DFT results

r²SCAN+rVV10 run on D03 triiron aluminide finished: density of states within about 0.4 eV of the Fermi level = 0.761 states/eV per atom, spin polarisation near the Fermi level = -54.89 %, largest spin moment on one atom = 2.654 μB [lab value: ordered moment = 2.14 μB (for Fe, Fe I site)]
HSE06 run on rhombohedral SnLa2MgO6 (R-3), Hf substituting for La (Hf_{La}), 1 in 6 finished: computed widest gap near the Fermi level = 2.433 eV, computed gap between filled and empty levels = 1.157 eV, net spin moment of the cell = 1 μB, largest spin moment on one atom = 0.351 μB
HSE06 run on MgYRh (Pnma), Al substituting for Mg, 1 in 8 finished: substitution energy = -0.84 eV
PET-MAD-S 1.6 (machine-learned potential) run on AgPd5Al9 (R3) finished: volume = 16.2 Å³/atom